Computed values

We ran r²SCAN+rVV10 on a freestanding HfO2 membrane with (110) faces and 8 cation layers, derived from the monoclinic P21/c polymorph (with 2 H2O taken up on each face per 38 Å² cell) (remark: not checked against measurements) and found that its mean bond length of H2O bound to 1 cation (at the surface) is 2.23 Å and its mean Bader charge of H2O bound to 1 cation (at the surface) is 0.02 e.

When a Pca2_1 Hf0.5Zr0.5O2 (101) slab in vacuum (8 cation layers) (polar axis c, Hf and Zr in alternate planes, with 2 H2O taken up on each face and 1 × (H⁺ taken off on the positive face and H⁺ added on the negative face) per 37 Å² cell) is calculated with r²SCAN+rVV10 (remark: not checked against measurements), the mean bond length of H2O bound to 1 cation (at the polarization's negative face) is 2.28 Å and the mean Bader charge of H2O bound to 1 cation (at the polarization's negative face) is 0.01 e.

When a Pca2_1 ZrO2 (011) slab in vacuum (6 cation layers) (polar axis c, with 3 H2O taken up on each face and 1 × (H⁺ taken off on the positive face and H⁺ added on the negative face) per 38 Å² cell) is calculated with r²SCAN+rVV10 (remark: not checked against measurements), the mean bond length of H2O bound to 1 cation (at the polarization's positive face) is 2.20 Å and the mean Bader charge of H2O bound to 1 cation (at the polarization's positive face) is 0.00 e.